Computed values

clausthalite (lead monoselenide), chlorine interstitial defect (Cl_{i}) by DD-RSH-CAM → distance from the Cl atom to its nearest neighbour, Pb (charge -1) 2.81 Å